Simulation summary

Compound & Space group & Case & Theory & Remark & Result \\
\hline
Mn diffusion along the fcc-Cu (001) Σ5 twist grain boundary & - & - & RPBE & the same calculation in r2SCAN missed its lab check & activation energy including any defect formation (along [310]) 0.80 eV \\
tetragonal HfO₂:La,V (P42/nmc, 6.25% La and 6.25% V relative to all cations) & - & zero pressure, one Hf₂₈La₂V₂O₆₄ SQS & r2SCAN+rVV10 & this method missed its lab check; the tetragonal cell is distorted, and is tetragonal only on average; the cell is held, and may deform if free; linear only in small fields & mean static permittivity (at fixed strain) 37.9; lowest principal static permittivity (at fixed strain) 22.5; middle principal static permittivity (at fixed strain) 42.4; highest principal static permittivity (at fixed strain) 48.7 \\
amorphous In-Ga-Zn-O (In:Ga:Zn = 5:1:6) & - & O atom (bonded to 2 In, 1 Ga and 1 Zn at 1.88 to 2.39 Å), quenched, defect-free, sample ID 5 & LAK on r2SCAN geometries & such values missed their lab check; a learned potential made the glass; the sign means little, as η is near 1 & quadrupole coupling C_Q of ¹⁷O 1.80 MHz \\
AlH(CH₃)₂(g) + (CH₃)₂NNH₂(g) → AlH(CH₃N(CH₃)NH)(CH₃)(g) + CH₄(g) & - & - & ωB97X-D3(BJ) & - & reaction entropy at 298 K and 1 bar -47.9 J/(mol K); zero-point contribution to the reaction enthalpy 0.0 kJ/mol \\
amorphous Ga-Zn oxide (Ga:Zn = 1:2) & - & Ga atom (bonded to 4 O; 2.66 Å from the defect) at interstitial H (charge -1; as a hydroxyl; nearest metals Zn at 2.2 Å, Zn at 2.4 Å, Zn at 2.4 Å, Zn at 2.5 Å and Zn at 2.6 Å) & r2SCAN & such values missed their lab check; a learned potential made the glass; metals trap two of the electrons, and in HSE06 such forms are almost never as stable as charge +1; includes a lasting rearrangement of the glass & quadrupole coupling C_Q of ⁷¹Ga 15.4 MHz; field-gradient asymmetry η 0.44 \\
titanium (Ti) & P6₃/mmc, #194 & isolated [21̄1̄0] wire in vacuum, 0.47 nm in diameter,, periodic cell containing 3 atoms & r2SCAN & magnetic here, unlike the bulk, perhaps spuriously; another spin state competes & density of states at the Fermi level 0.897 states/(eV atom) \\
RuCp2 adsorbed on fluorinated bixbyite In2O3(111), with 10.1 F per nm² & - & molecularly adsorbed at 0.56 per nm² & RPBE-D3//r2SCAN+rVV10 & not checked against measurements; the gap nearly closes, so it's sensitive to the cell and method; one of several forms of this termination & adsorption energy (negative if bound) -0.64 eV \\
Co & P63/mmc & free-standing 3.96 nm thick (0001) film, 20 atomic layers, 300 K, current along [1-100] & r2SCAN on rescaled PBEsol geometries & not checked against measurements & ballistic conductance per width (Fermi level shifted by -0.2 eV) 49.4 G₀/nm; ballistic conductance per width (Fermi level shifted by -0.1 eV) 50.3 G₀/nm; ballistic conductance per width (Fermi level shifted by +0.1 eV) 53.1 G₀/nm; ballistic conductance per width (Fermi level shifted by +0.2 eV) 55.3 G₀/nm \\